Computed values

compound & space group & theory & result \\
\hline
Hf$_{3}$Pd$_{2}$Ga$_{4}$ intermetallic & C2/m & r²SCAN & states at the Fermi level per eV per atom of its element (Hf 5d) 1.12; states at the Fermi level per eV per atom of its element (Pd 4d) 0.42; states at the Fermi level per eV per atom of its element (Ga 4s) 0.028; states at the Fermi level per eV per atom of its element (Ga 4p) 0.27 \\
sodium iron rhodium oxide (Na$_{3}$FeRh$_{2}$O$_{6}$) & C2/m & r2SCAN+U & formation energy -1.55 eV/atom \\
Ca$_{2}$MgAg$_{3}$Zn$_{4}$ intermetallic & P-4m2 & r²SCAN & states at the Fermi level per eV per atom of its element (Ca 3d) 0.76; states at the Fermi level per eV per atom of its element (Ag 4d) 0.041; states at the Fermi level per eV per atom of its element (Zn 3d) 0.005 \\
HfTaSn & P4/nmm & r²SCAN & volume 20.7 Å³/atom \\
magnesium gallium germanide (MgGa$_{2}$Ge) & P4/mmm & r²SCAN & interband ε2 (3 eV) 13; interband ε2 (5 eV) 2.9 \\
cesium beryllium oxide (Cs$_{2}$Be$_{2}$O$_{3}$) & P2$_{1}$/c & r²SCAN & distance to the next valence band 0.00 eV \\
scandium zirconium oxide (Sc$_{3}$ZrO) & P4/mmm & r²SCAN & shear modulus 37.4 GPa; Young's modulus 97.8 GPa; Poisson ratio 0.31; density 4.26 g/cm³; hydrostatic bulk modulus 81.9 GPa; universal anisotropy index 4.1 \\
Mg$_{5}$AuIn$_{4}$ intermetallic & P4/mmm & r²SCAN & states at the Fermi level per eV per atom of its element (Au 5d) 0.047; states at the Fermi level per eV per atom of its element (In 5s) 0.12; states at the Fermi level per eV per atom of its element (In 5p) 0.45 \\
barium indium osmium oxide (Ba$_{3}$In$_{2}$OsO$_{9}$) & Immm & r²SCAN & sizes of spin moments (with spin-orbit coupling, Os) 0.83 μB; net spin moment (with spin-orbit coupling) 1.91 μB per formula unit \\
rubidium technetium selenide (Rb$_{2}$Tc$_{3}$Se$_{6}$) & C2/c & r2SCAN+rVV10 & volume 25.0 Å³/atom \\
calcium aluminum sulfide (CaAl$_{2}$S$_{4}$) & Pnma & r2SCAN shifted to the HSE06 gap & refractive index at 589 nm (along a) 2.22; refractive index at 589 nm (along b) 2.25; refractive index at 589 nm (along c) 2.28 \\
Fr$_{3}$CeP$_{2}$O$_{8}$ & P-3m1 & r2SCAN+U & mean Bader charge (Fr) 0.89 e; mean Bader charge (Ce) 2.27 e; mean Bader charge (P) 3.85 e; mean Bader charge (O) -1.58 e \\